harmonic transition-state theory on RPBE//rev-vdW-DF2 run on surface reaction cyclo[CH(SiCl3)CHCHCHCH]* → cyclo[CH(SiCl2)CHCHCHCH]* + Cl* over the Si-terminated (110) plane of Mo3Si (remark: DFT didn't follow the whole path; the reactant is unbound in this method, so this means little) finished: log10 of the forward rate constant in s⁻¹ (200 °C) = 7.1, log10 of the forward rate constant in s⁻¹ (300 °C) = 8.2, log10 of the forward rate constant in s⁻¹ (400 °C) = 9.0
harmonic transition-state theory on rev-vdW-DF2 run on the reaction CH2CHC* → CHCHC* + H* on Si-terminated C54-TiSi2(111) (remark: this method missed its lab check on barriers) finished: log10 of the forward rate constant in s⁻¹ (200 °C) = 6.0, log10 of the forward rate constant in s⁻¹ (300 °C) = 7.3, log10 of the forward rate constant in s⁻¹ (400 °C) = 8.1, log10 of the backward rate constant in s⁻¹ (300 °C, per site at unit coverages) = 6.1
harmonic transition-state theory on r2SCAN+rVV10//rev-vdW-DF2 run on dissociation step *RhCl(PF3) → *RhCl + *PF3 on the (111) facet of Rh (remark: the same calculation in rev-vdW-DF2 missed its lab check on barriers; the slab's lower magnetic state isn't used) finished: log10 of the forward rate constant in s⁻¹ (200 °C) = 7.6, log10 of the forward rate constant in s⁻¹ (300 °C) = 8.6, log10 of the forward rate constant in s⁻¹ (400 °C) = 9.2, log10 of the backward rate constant in s⁻¹ (300 °C, per site at unit coverages) = 10.7
harmonic transition-state theory on RPBE//rev-vdW-DF2 run on breaking of the O–Si bond of surface-bound SiO, giving O* and Si*, on Mo(110) predosed to 16.9 Si per nm², supercell area of 1.12 nm² (remark: the barrier may be too high, as the path starts above the reactants' lowest state) finished: log10 of the forward rate constant in s⁻¹ (200 °C) = 6.1, log10 of the forward rate constant in s⁻¹ (300 °C) = 7.3, log10 of the forward rate constant in s⁻¹ (400 °C) = 8.1, log10 of the reaction probability per collision from the gas (300 °C) = 0.0
harmonic transition-state theory on RPBE//rev-vdW-DF2 run on reaction Al(C2H5)(acac)* → Al(acac)* + C2H5* on Al/Co-terminated CoAl(110), acac: acetylacetonate (remark: the program warned about an electronic state) finished: log10 of the forward rate constant in s⁻¹ (200 °C) = 13.0, log10 of the forward rate constant in s⁻¹ (300 °C) = 13.1, log10 of the forward rate constant in s⁻¹ (400 °C) = 13.1
harmonic transition-state theory on RPBE//rev-vdW-DF2 run on reaction TiF4* + AlI3* → AlFI3* + TiF3* on the Al-terminated Al3Ti(110) surface (remark: only an estimate, as no saddle converged; further bonds break past the saddle) finished: log10 of the forward rate constant in s⁻¹ (200 °C, per site at unit coverages) = -13.3, log10 of the forward rate constant in s⁻¹ (300 °C, per site at unit coverages) = -8.6, log10 of the forward rate constant in s⁻¹ (400 °C, per site at unit coverages) = -5.3, log10 of the backward rate constant in s⁻¹ (300 °C, per site at unit coverages) = -0.1
harmonic transition-state theory on rev-vdW-DF2 run on surface decomposition of AlHCl* to AlCl* + H* on the Al termination of θ-CuAl2(001) (remark: this method missed its lab check on barriers) finished: log10 of the forward rate constant in s⁻¹ (200 °C) = 7.0, log10 of the forward rate constant in s⁻¹ (300 °C) = 8.0, log10 of the forward rate constant in s⁻¹ (400 °C) = 8.7, log10 of the backward rate constant in s⁻¹ (300 °C, per site at unit coverages) = 10.3
harmonic transition-state theory on rev-vdW-DF2 run on elementary step AlHCl* + * → AlCl* + H* on Ir(111) (remark: this method missed its lab check on barriers; a bond is so stretched that an adsorbate may be little more than its pieces) finished: log10 of the forward rate constant in s⁻¹ (200 °C) = 12.0, log10 of the forward rate constant in s⁻¹ (300 °C) = 12.3, log10 of the forward rate constant in s⁻¹ (400 °C) = 12.4
harmonic transition-state theory on r2SCAN+rVV10//rev-vdW-DF2 run on CHNH* ⟶ HCN* + H* at the Ni-terminated (100) facet of δ-phase Ni2Si (lattice constants b < a < c) (remark: the same calculation in rev-vdW-DF2 missed its lab check on barriers) finished: log10 of the forward rate constant in s⁻¹ (200 °C) = 0.2, log10 of the forward rate constant in s⁻¹ (300 °C) = 2.5, log10 of the forward rate constant in s⁻¹ (400 °C) = 4.2, log10 of the backward rate constant in s⁻¹ (300 °C, per site at unit coverages) = 4.0
harmonic transition-state theory on r2SCAN+rVV10//rev-vdW-DF2 run on elementary step CH3C(C)C(C)CHCHCC* + * → CH2C(C)C(C)CHCHCC* + H* on Ru(0001) (remark: the same calculation in rev-vdW-DF2 missed its lab check on barriers) finished: log10 of the forward rate constant in s⁻¹ (200 °C) = 6.2, log10 of the forward rate constant in s⁻¹ (300 °C) = 7.4, log10 of the forward rate constant in s⁻¹ (400 °C) = 8.2, log10 of the backward rate constant in s⁻¹ (300 °C, per site at unit coverages) = 4.7
harmonic transition-state theory on optB88-vdW//rev-vdW-DF2 run on surface reaction MoOBr3(a) → MoOBr2(a) + Br(a) on the Si termination of hexagonal MoSi2(10-11) (remark: the same calculation in rev-vdW-DF2 missed its lab check on barriers; the surface itself rearranges; no saddle, as the path falls straight to the products) finished: log10 of the forward rate constant in s⁻¹ (200 °C) = 13.0, log10 of the forward rate constant in s⁻¹ (300 °C) = 13.0, log10 of the forward rate constant in s⁻¹ (400 °C) = 12.9, log10 of the backward rate constant in s⁻¹ (300 °C, per site at unit coverages) = 5.3
harmonic transition-state theory on optB88-vdW//rev-vdW-DF2 run on elementary step OC(O)CC(O)CF2O* + * → OC(O)CC(O)CFO* + F* on Cu(111) (remark: the same calculation in rev-vdW-DF2 missed its lab check on barriers) finished: log10 of the forward rate constant in s⁻¹ (200 °C) = 11.7, log10 of the forward rate constant in s⁻¹ (300 °C) = 11.9, log10 of the forward rate constant in s⁻¹ (400 °C) = 12.0, log10 of the backward rate constant in s⁻¹ (300 °C, per site at unit coverages) = 4.7
harmonic transition-state theory on r2SCAN+rVV10//rev-vdW-DF2 run on surface decomposition of CH3NH2* to CH2NH2* + H* on the Al termination of Al3Ta(110) (remark: the same calculation in rev-vdW-DF2 missed its lab check on barriers) finished: log10 of the forward rate constant in s⁻¹ (200 °C) = -3.7, log10 of the forward rate constant in s⁻¹ (300 °C) = -0.9, log10 of the forward rate constant in s⁻¹ (400 °C) = 1.1, log10 of the reaction probability per collision from the gas (300 °C) = -7.6
harmonic transition-state theory on RPBE//rev-vdW-DF2 run on the reaction SiH3CH2CHCH2* → SiH2CH2CHCH2* + H* on Si-terminated NiSi2(111) finished: log10 of the forward rate constant in s⁻¹ (200 °C) = 2.1, log10 of the forward rate constant in s⁻¹ (300 °C) = 3.8, log10 of the forward rate constant in s⁻¹ (400 °C) = 5.0, log10 of the backward rate constant in s⁻¹ (300 °C, per site at unit coverages) = 0.9, log10 of the reaction probability per collision from the gas (300 °C) = -12.8
harmonic transition-state theory on optB88-vdW//rev-vdW-DF2 run on reaction AlI2(a) → AlI(a) + I(a) on Al-terminated γ-TiAl(110) (remark: the same calculation in rev-vdW-DF2 missed its lab check on barriers) finished: log10 of the forward rate constant in s⁻¹ (200 °C) = 10.1, log10 of the forward rate constant in s⁻¹ (300 °C) = 10.5, log10 of the forward rate constant in s⁻¹ (400 °C) = 10.8, log10 of the backward rate constant in s⁻¹ (300 °C, per site at unit coverages) = 11.8
harmonic transition-state theory on r2SCAN+rVV10//rev-vdW-DF2 run on Ti(NH3)F3* dissociation into TiF3* and NH3* on the N/Ti-terminated TiN(100) surface (remark: the same calculation in rev-vdW-DF2 missed its lab check on barriers) finished: log10 of the forward rate constant in s⁻¹ (200 °C) = 3.8, log10 of the forward rate constant in s⁻¹ (300 °C) = 5.5, log10 of the forward rate constant in s⁻¹ (400 °C) = 6.8, log10 of the backward rate constant in s⁻¹ (300 °C, per site at unit coverages) = 8.7
harmonic transition-state theory on rev-vdW-DF2 run on fragmentation of surface-bound Mo((CH3)3CNH2)(NH2) into Mo(NH2) and (CH3)3CNH2 adsorbates on Mo/N-terminated beta-Mo2N(001) (remark: this method missed its lab check on barriers; an earlier saddle may be higher) finished: log10 of the forward rate constant in s⁻¹ (200 °C) = 4.1, log10 of the forward rate constant in s⁻¹ (300 °C) = 5.6, log10 of the forward rate constant in s⁻¹ (400 °C) = 6.8, log10 of the backward rate constant in s⁻¹ (300 °C, per site at unit coverages) = 6.0
harmonic transition-state theory on RPBE//rev-vdW-DF2 run on NbF* → Nb* + F* on Si-terminated NbSi2(10-12) (remark: the saddle has no imaginary mode on a rigid slab; an earlier saddle may be higher) finished: log10 of the forward rate constant in s⁻¹ (200 °C) = 0.8, log10 of the forward rate constant in s⁻¹ (300 °C) = 2.9, log10 of the forward rate constant in s⁻¹ (400 °C) = 4.4
harmonic transition-state theory on optB88-vdW//rev-vdW-DF2 run on SiH* → H* + Si* on the Si-terminated (111) surface of CoSi2 (remark: the same calculation in rev-vdW-DF2 missed its lab check on barriers) finished: log10 of the forward rate constant in s⁻¹ (200 °C) = 5.0, log10 of the forward rate constant in s⁻¹ (300 °C) = 6.5, log10 of the forward rate constant in s⁻¹ (400 °C) = 7.5, log10 of the backward rate constant in s⁻¹ (300 °C, per site at unit coverages) = 6.4
harmonic transition-state theory on r2SCAN+rVV10//rev-vdW-DF2 run on the reaction CCHCC* → CHC* + C2* on W(110) (remark: the same calculation in rev-vdW-DF2 missed its lab check on barriers) finished: log10 of the forward rate constant in s⁻¹ (200 °C) = 11.5, log10 of the forward rate constant in s⁻¹ (300 °C) = 11.7, log10 of the forward rate constant in s⁻¹ (400 °C) = 11.9, log10 of the backward rate constant in s⁻¹ (300 °C, per site at unit coverages) = -2.5
harmonic transition-state theory on optB88-vdW//rev-vdW-DF2 run on Al(Me-amd)(CH3)* → Al(CH3)* + Me-amd* on Al/Ir-terminated IrAl(110), Me-amd: N,N'-dimethylacetamidinate (remark: the same calculation in rev-vdW-DF2 missed its lab check on barriers; the saddle has no imaginary mode on a rigid slab) finished: log10 of the forward rate constant in s⁻¹ (200 °C) = 7.3, log10 of the forward rate constant in s⁻¹ (300 °C) = 7.9, log10 of the forward rate constant in s⁻¹ (400 °C) = 8.4, log10 of the backward rate constant in s⁻¹ (300 °C, per site at unit coverages) = 9.9
harmonic transition-state theory on optB88-vdW//rev-vdW-DF2 run on reaction RuF5* + Si* → RuF4* + SiF* on Ru/Si-terminated CsCl-type RuSi(110) (remark: the same calculation in rev-vdW-DF2 missed its lab check on barriers; the barrier may be too low, as DFT didn't follow the whole path) finished: log10 of the forward rate constant in s⁻¹ (200 °C, per site at unit coverages) = 0.2, log10 of the forward rate constant in s⁻¹ (300 °C, per site at unit coverages) = 1.9, log10 of the forward rate constant in s⁻¹ (400 °C, per site at unit coverages) = 3.0, log10 of the backward rate constant in s⁻¹ (300 °C, per site at unit coverages) = -9.3
harmonic transition-state theory on RPBE//rev-vdW-DF2 run on the reaction NH* + O* → OH* + N* on Si-terminated ZrSi2(021) (axes c < a < b) finished: log10 of the forward rate constant in s⁻¹ (200 °C, per site at unit coverages) = 1.9, log10 of the forward rate constant in s⁻¹ (300 °C, per site at unit coverages) = 3.9, log10 of the forward rate constant in s⁻¹ (400 °C, per site at unit coverages) = 5.2, log10 of the backward rate constant in s⁻¹ (300 °C, per site at unit coverages) = 8.7
harmonic transition-state theory on optB88-vdW//rev-vdW-DF2 run on the reaction BCl2* → BCl* + Cl* on Co(0001) (remark: the same calculation in rev-vdW-DF2 missed its lab check on barriers; the saddle has no imaginary mode on a rigid slab; the saddle is mainly another motion than the bond's breaking) finished: log10 of the forward rate constant in s⁻¹ (200 °C) = 12.1, log10 of the forward rate constant in s⁻¹ (300 °C) = 12.1, log10 of the forward rate constant in s⁻¹ (400 °C) = 12.2, log10 of the backward rate constant in s⁻¹ (300 °C, per site at unit coverages) = 3.9
harmonic transition-state theory on RPBE//rev-vdW-DF2 run on elementary step cyclo[C(CH2CH3)CH2CH2CH2CH2]* → cyclo[C(CH2CH3)CH2CH2CH2CH]* + H* on the Ni(111) surface finished: log10 of the forward rate constant in s⁻¹ (200 °C) = 7.6, log10 of the forward rate constant in s⁻¹ (300 °C) = 8.6, log10 of the forward rate constant in s⁻¹ (400 °C) = 9.2, log10 of the backward rate constant in s⁻¹ (300 °C, per site at unit coverages) = 5.7
harmonic transition-state theory on r2SCAN+rVV10//rev-vdW-DF2 run on the reaction CH3C(C)CH* → CH3CC* + CH* on Si-terminated TaSi2(10-12) (remark: the same calculation in rev-vdW-DF2 missed its lab check on barriers) finished: log10 of the forward rate constant in s⁻¹ (200 °C) = -4.6, log10 of the forward rate constant in s⁻¹ (300 °C) = -1.6, log10 of the forward rate constant in s⁻¹ (400 °C) = 0.6, log10 of the backward rate constant in s⁻¹ (300 °C, per site at unit coverages) = 0.8
harmonic transition-state theory on optB88-vdW//rev-vdW-DF2 run on surface reaction Ta((CH3)3CNH)(NH)(ads) → Ta(NH)(ads) + (CH3)3CNH(ads) on N-terminated ε-TaN(10-11) (remark: the same calculation in rev-vdW-DF2 missed its lab check on barriers) finished: log10 of the forward rate constant in s⁻¹ (200 °C) = 5.1, log10 of the forward rate constant in s⁻¹ (300 °C) = 6.4, log10 of the forward rate constant in s⁻¹ (400 °C) = 7.4, log10 of the backward rate constant in s⁻¹ (300 °C, per site at unit coverages) = 6.6